Crystal	Space group	System	Theory	Remark	Bond length d of the most stretched Rh–Rh pair at a shear strain of 14% [Å]	Bond length d of the most stretched Rh–Rh pair at a shear strain of 17.5% [Å]	Bond length d of the most stretched Rh–Rh pair at a shear strain of 18.6% [Å]	Bond length d of the most stretched Rh–Rh pair at a shear strain of 21% [Å]	Bond length d of the most stretched Rh–Rh pair at a shear strain of 24.5% [Å]
Rh	Fm-3m	in shear on (001) along [110], other stresses relaxed	r2SCAN meta-GGA	past the first instability in r2SCAN	2.860	2.914	2.931	2.972	3.033